First-principles data

Cu (Fm-3m), adsorbed atomic I on the (100) surface, unreconstructed, with the step along [011], on the vicinal (9 -1 1) surface with terraces 11.4 Å wide, one I per 7.6 Å of step, with I at the step, bonded to 2 Cu of the step's edge and 1 Cu of the step's foot | RPBE on rescaled PBEsol geometries (remark: not checked against measurements) | energy relative to its best terrace site 0.06 eV
Ru (P6_3/mmc), atomic B adsorbate on the (0001)-oriented surface, unreconstructed, with the B step (close-packed, with a triangular microfacet), on the vicinal (01-19) surface with terraces 10.5 Å wide on average, between A and B steps in turn, one B per 8.1 Å of step, with B at the step, in an hcp hollow, bonded to 1 Ru of the step's foot and 2 Ru of the terrace | RPBE on rescaled PBEsol geometries (remark: not checked against measurements) | energy relative to its best terrace site -0.13 eV
Mo (Im-3m), adsorbed atomic Br on the (110) surface, unreconstructed, with the step along [1-11], on the vicinal (5 4 -1) surface with terraces 11.5 Å wide, one Br per 8.1 Å of step, with Br at the step, bonded to 2 Mo of the step's edge and 1 Mo of the terrace | DFT-PBEsol (remark: not checked against measurements) | energy relative to its best terrace site -0.08 eV